isolated neutral Ba–Hg diatomic system, lowest-lying state found, measured from the free-atom dissociation limit | scalar-relativistic r2SCAN (remark: not checked against measurements) | E_int at R = 2.6 Å: 0.977 eV | E_int at R = 2.8 Å: 0.402 eV | E_int at R = 3 Å: 0.140 eV | E_int at R = 3.25 Å: 0.014 eV | E_int at R = 3.5 Å: -0.102 eV
isolated neutral H–Rh diatomic system, lowest-lying state found, measured from the free-atom dissociation limit | scalar-relativistic MP2 (remark: not checked against measurements) | E_int at R = 0.05 Å: 8504.0 eV | E_int at R = 0.07 Å: 5315.6 eV | E_int at R = 0.1 Å: 3100.0 eV | E_int at R = 0.125 Å: 2143.6 eV | E_int at R = 0.15 Å: 1554.0 eV | E_int at R = 0.2 Å: 909.9 eV
isolated neutral F–Ba diatomic system, lowest-lying state found, measured from the free-atom dissociation limit | scalar-relativistic MP2 (remark: not checked against measurements) | E_int at R = 0.5 Å: 962.3 eV | E_int at R = 0.6 Å: 557.5 eV | E_int at R = 0.7 Å: 344.0 eV | E_int at R = 0.8 Å: 210.7 eV | E_int at R = 0.9 Å: 125.4 eV | E_int at R = 1 Å: 73.84 eV
isolated neutral Pd–Cs diatomic system, lowest-lying state found, measured from the free-atom dissociation limit | scalar-relativistic LDA (remark: not checked against measurements) | E_int at R = 2.4 Å: -2.417 eV